Computed values

Task: estimate the optB88-vdW result for WSSe (space group R3m).
Answer: atomic volume 19.8 Å³/atom

Q: What does LDA (VWN) give for TiAg (space group Pm-3m) (on the lattice of MgAg)?
A: The electronic density of states near the Fermi level (within about 0.2 eV) is 1.225 states/eV per atom, the Fermi velocity averaged over the Fermi surface is 2.495 10⁵ m/s, the electron spin polarization in an energy window around EF is 0.68 % and the highest spin magnetic moment among all atomic sites is 0.682 μ_B.

Q: What does r²SCAN give for ordered Sn0.5Ge0.5 (space group I-4m2)?
A: The atomic volume is 23.1 Å³/atom.

Q: What does GLLB-SC give for Ba3AsPO8 (space group R3m) (+3% uniaxial strain along [0001])?
A: The calculated band gap is 7.61 eV.